Simulation summary

binary-encounter-Bethe (BEB) theory on G0W0 levels//ωB97X-D3(BJ) gives gaseous TaF5(PH3) (name: pentafluoro(phosphine)tantalum) (remark: not checked against measurements) a total electron-impact ionization cross section at 200 eV of 12.2 Å², a total electron-impact ionization cross section at 500 eV of 7.87 Å² and a total electron-impact ionization cross section at 1000 eV of 4.96 Å².
binary-encounter-Bethe (BEB) theory on G0W0 levels//ωB97X-D3(BJ) predicts that gaseous CHF2CF2CHF2 (name: 1,1,2,2,3,3-hexafluoropropane) (remark: not checked against measurements) has a total electron-impact ionization cross section at 200 eV of 11.1 Å², a total electron-impact ionization cross section at 500 eV of 7.39 Å² and a total electron-impact ionization cross section at 1000 eV of 4.71 Å².
binary-encounter-Bethe (BEB) theory on G0W0 levels//ωB97X-D3(BJ) predicts that gaseous (CF3)2CO (name: hexafluoroacetone) (remark: not checked against measurements) has a total electron-impact ionization cross section at 200 eV of 11.4 Å², a total electron-impact ionization cross section at 500 eV of 7.65 Å² and a total electron-impact ionization cross section at 1000 eV of 4.90 Å².